SrAlSiN₃ [P2₁], neutral antisite aluminum on the strontium sublattice, periodic cell with 48 atoms; r²SCAN; total magnetic moment per cell 1 μB; maximum spin magnetic moment on a single atom 0.133 μB
MnI₄ [P1̄], neutral iodine-site vacancy (1-fold site), periodic cell with 30 atoms; optB88-vdW; total magnetic moment per cell 19.02 μB; maximum spin magnetic moment on a single atom 3.726 μB
IrCo₅Al₂ [Amm2], platinum atom occupying an iridium lattice site, 1 out of 4; PBEsol (remark: doubtful); total magnetic moment per cell 27.39 μB
2H-tungsten diselenide, magnesium atom occupying a tungsten lattice site, 1 out of 8; r2SCAN+D3(BJ) (remark: doubtful: the moment doesn't fit the electron count, so bands are partly filled on this k-mesh); total magnetic moment per cell 1.277 μB; maximum spin magnetic moment on a single atom 0.301 μB